Computed values

vdW-DF3-opt1 predicts that Pt3TeS2Se3 (space group Cm) (-2% uniaxial strain along [010]) has a DOS near E_F (about ±0.2 eV) of 0.134 states/eV per atom. GGA-PBEsol predicts that SrAu2Si2 (space group I4/mmm, no. 139) (on the lattice of LaAu2Si2) has a DOS near E_F (about ±0.2 eV) of 0.284 states/eV per atom. r²SCAN gives Ca2AuGa3 (space group Cm, no. 8) (-0.8% uniaxial strain along [001]) a DOS near E_F (about ±0.2 eV) of 0.377 states/eV per atom, a strain-induced change in total energy of 0.263 meV/atom and a uniaxial stress (tension positive) of -0.662 GPa. LDA gives HfNb2Mo3 (space group Cmmm, no. 65) a DOS near E_F (about ±0.2 eV) of 0.924 states/eV per atom. r2SCAN+D3(BJ) predicts that Na2Ga2S3Se (space group R3m) (on the lattice of In2Ga2S3Se) has a DOS near E_F (about ±0.2 eV) of 0.670 states/eV per atom. r²SCAN predicts that Ti4C2GeZn (space group P-6m2, no. 187) (on the lattice of Ti4C2GeSn) has a DOS near E_F (about ±0.2 eV) of 0.442 states/eV per atom. LDA gives MgYZn2Ga (space group I-4m2, no. 119) a DOS near E_F (about ±0.2 eV) of 0.452 states/eV per atom. r²SCAN predicts that Co2AgAl3 (space group P4/mmm, no. 123) has a DOS near E_F (about ±0.2 eV) of 0.472 states/eV per atom, a direction-averaged ω_p of 4.250 eV, an ω_p (basal plane) of 3.832 eV, a Drude plasma frequency for light polarized along c of 4.982 eV, a directionally averaged resistivity–mean free path product of 13.76 10⁻¹⁶ Ω m² and a basal-plane ρλ of 15.48 10⁻¹⁶ Ω m². HSE gives K3NaN4I2 (space group Cm) a DOS near E_F (about ±0.2 eV) of 0.344 states/eV per atom. WC gives Co5Al4Si (space group P4/mmm, no. 123) a DOS near E_F (about ±0.2 eV) of 0.541 states/eV per atom, a spin polarization P close to the Fermi level of 21.82 % and a largest on-site spin moment of 0.454 Bohr magnetons. LDA predicts that Au2InSn (space group I-4m2) has a DOS near E_F (about ±0.2 eV) of 0.347 states/eV per atom and a mean Fermi velocity ⟨v_F⟩ of 10.10 10⁵ m/s. GGA-PBEsol predicts that Ga2Al2PBi3 (space group R3m, no. 160) has a DOS near E_F (about ±0.2 eV) of 0.095 states/eV per atom.